Formula	Case	Theory	Remark	Saddle-point energy with respect to the gaseous reactant [eV]
CH3OH* → CH3O* + H* on Ir(111) already carrying 3.9 × 10¹⁴ CO/cm²	surface cell area 1.03 nm²	optB88-vdW//rev-vdW-DF2	the same calculation in rev-vdW-DF2 missed its lab check on clean surfaces' barriers; any barrier to entering the layer is left out	0.15